DFT (r2SCAN) gives a (0001)-oriented surface of Li2Pd (#191) (terminated by half a layer of Li over Pd) a surface energy per unit area of 1.0 J/m².
DFT (r2SCAN) gives a (10-12)-oriented surface of ZrCu2P2 (#164) (terminated by P over Cu) a surface energy per unit area of 0.9 J/m².
DFT (r2SCAN) gives the (001) surface of stannite Cu2HgSnSe4 (I-42m) (ending in half a plane of Cu over 2 Se) a surface energy per unit area of 0.3 J/m².
DFT (r2SCAN) gives the (011) surface of MnP-type PdGe (Pnma) (ending in Ge over Pd) a surface energy per unit area of 1.0 J/m².
DFT (r2SCAN) gives a (10-11)-oriented surface of HfTiN2 (#166) (terminated by half a layer of Ti over N) a surface energy per unit area of 2.4 J/m².
DFT (r2SCAN) gives a (1 1 0)-oriented surface of Nb2VO6 (#136) (terminated by 3 O over Nb4V2O6) a surface energy per unit area of 0.9 J/m².
DFT (r2SCAN) gives a (10-14)-oriented surface of La2ZnSnO6 (#148) (terminated by 2 O over La2ZnSnO2) a surface energy per unit area of 1.1 J/m².
r²SCAN+rVV10 predicts that a (1 1 0)-oriented surface of Ba(OH)2·H2O (#26) (terminated by H (out of OH) over O (out of OH), OH and BaH) has a surface energy per unit area of 0.6 J/m².